compound  system  method  remark  result
gas-phase formation of BBr2Cl and SiH2BrCl from BBr3 and SiH2Cl2 via ligand exchange  -  transition-state theory with Eckart tunneling on ωB97M-V//ωB97X-D3(BJ)  not checked against measurements  log10 of the high-pressure-limit rate constant (cm³ molecule⁻¹ s⁻¹) at 100 °C -30.1; log10 of the high-pressure-limit rate constant (cm³ molecule⁻¹ s⁻¹) at 200 °C -26.8; log10 of the high-pressure-limit rate constant (cm³ molecule⁻¹ s⁻¹) at 300 °C -24.7; log10 of the high-pressure-limit rate constant (cm³ molecule⁻¹ s⁻¹) at 400 °C -23.2
AlN  Bi dopant on an Al site, neutral defects at 1e20 cm⁻³  r2SCAN + T-matrix and Boltzmann transport  this method missed its lab check  300 K lattice thermal conductivity k⊥c 94.8 W/(m·K); κL ∥ c at 300 K 98.2 W/(m·K)